Crystal & Case & Theory & Remark & Result \\
\hline
bare WC(0001), ending in W & ordered monolayer of the thiol C8H18S (R-SH → RS* + ½ H2, R = octyl), 5.47 molecules per nm², 2 per cell & optB88-vdW on rev-vdW-DF2 geometries & this kind of calculation missed its lab check; such changes were mostly too negative; noisy by about 0.05 eV & WF shift vs. uncoated substrate -2.34 eV \\
alpha-cristobalite SiO$_2$ (101) surface carrying 4.9 × 10¹⁴ single silanols/cm² & band of the O-H stretch of hydrogen-bonded OH bonded to Si (the 2nd highest in wavenumber of 3 such; one mode per cell) at the reacting site after the step O-H* + Si(nPr)(OMe)3 → O-Si(OMe)3* + C3H8, 1.6 nm² cell & r2SCAN+rVV10 & such values missed their lab check in r2SCAN+rVV10; the product may have lower forms & vibrational frequency in the harmonic approximation 3571 cm^-1; harmonic wavenumber after deuteration (H → D) 2605 cm^-1 \\
the reaction chd* → cyclo[CH2CHCHCHCHCH]* + H* on Ir(111) precovered with 2.9 PF3 per nm² & 1.03 nm² cell, chd: 1,3-cyclohexadiene & harmonic transition-state theory on RPBE//rev-vdW-DF2 & any barrier to entering the layer is left out; may be too fast, as any rise to the separated fragments isn't counted & decadic logarithm of the reactive sticking coefficient at 300 °C in the absence of blocking by the layer -10.6 \\
gaseous ZrCl(NH2)2 & name: diamidochlorozirconium & binary-encounter-Bethe (BEB) theory on G0W0 levels//ωB97X-D3(BJ) & not checked against measurements & total electron-impact ionization cross section at the peak 14.7 Å²; electron kinetic energy at the ionisation cross-section peak (E$_{peak}$) 69 eV \\